* Ta4ReS10, sheet: r2SCAN+SOC E_vac − E_F 5.8 eV
* MoReSe4, 2D sheet, on the lattice of MoReS4: DFT-r2SCAN E_vac − E_F 4.4 eV
* TaInPCl, 2D sheet: DFT-PBE (remark: doubtful) E_vac − E_F 4.2 eV
* WReS3Se, 2D sheet: DFT-PBE (remark: doubtful) E_vac − E_F 4.4 eV
* HfSnSe2Te2, 2D sheet: DFT-PBEsol E_vac − E_F 5.5 eV
* NbSeS, 2D sheet: DFT-PBEsol (remark: doubtful) E_vac − E_F 5.7 eV
* Hf2Ti2S4TeSe3, sheet, -0.75% uniaxial strain along a shortest lattice vector: DFT (LDA) (remark: doubtful) E_vac − E_F 5.6 eV
* Ti2Te3S, sheet, +1.5% biaxial strain in its plane: DFT-r2SCAN E_vac − E_F 5.2 eV
* MoTe2, sheet, +1.5% uniaxial strain along a shortest lattice vector: DFT-PBE E_vac − E_F 4.6 eV
* ZrTe5, sheet: DFT-PBEsol (remark: doubtful) E_vac − E_F 4.4 eV
* TaVNb2S8, 2D sheet, +1.2% biaxial strain in its plane: DFT-PBE E_vac − E_F 5.4 eV
* MgSiS3, 2D sheet: PBEsol+SOC (remark: doubtful) E_vac − E_F 6.9 eV
* Nb2Mo2S5Se3, sheet: PBEsol+SOC E_vac − E_F 5.8 eV
* NiCrS2Br2, 2D sheet: DFT-r2SCAN E_vac − E_F 5.7 eV
* HfVS4, 2D sheet: r2SCAN+rVV10 E_vac − E_F 6.2 eV
* MoTaS2Te2, 2D sheet: PBEsol+SOC E_vac − E_F 4.5 eV
* NbWTe4, 2D sheet: DFT-PBEsol E_vac − E_F 5.0 eV
* InSbTe3, 2D sheet: DFT-PBE E_vac − E_F 5.0 eV
* WMoTe4, 2D sheet, -2% uniaxial strain along a shortest lattice vector: DFT-r2SCAN E_vac − E_F 4.5 eV
* Zr2VWSe8, sheet: DFT (LDA) (remark: not the ground state) E_vac − E_F 5.3 eV
* NbSn3S8, 2D sheet, +1% biaxial strain in its plane: DFT-PBEsol E_vac − E_F 6.0 eV
* WS2, sheet, +3% uniaxial strain along a shortest lattice vector: rSCAN E_vac − E_F 6.0 eV
* Hf4Se3S3Te2, 2D sheet, on the lattice of Pt4Se3S3Te2: PBE+D3(BJ) (remark: doubtful) E_vac − E_F 5.0 eV
* V2Se3Te, 2D sheet, +2.4% biaxial strain in its plane: DFT-PBEsol (remark: doubtful) E_vac − E_F 5.2 eV
* SnGaSbTe4, 2D sheet: DFT-r2SCAN (remark: doubtful) E_vac − E_F 4.4 eV
* Ga2SeTe2, 2D sheet: HSEsol (remark: doubtful: this k-mesh is coarse for a metal) E_vac − E_F 5.2 eV
* Sn4S4Te3Se, sheet: DFT (LDA) E_vac − E_F 5.1 eV
* Ca2CuO2Br2, 2D sheet, +2.4% biaxial strain in its plane: DFT-r2SCAN E_vac − E_F 5.7 eV
* VNI, 2D sheet: PW91 E_vac − E_F 3.9 eV
* SnGeBi4Se8, sheet, +1% biaxial strain in its plane: vdW-DF-cx (remark: doubtful) E_vac − E_F 5.7 eV
* VOCl, 2D sheet, +2.4% biaxial strain in its plane: DFT-PBEsol E_vac − E_F 5.4 eV
* FeSe, 2D sheet, -1% uniaxial strain along a shortest lattice vector: DFT-PBE (remark: doubtful) E_vac − E_F 4.4 eV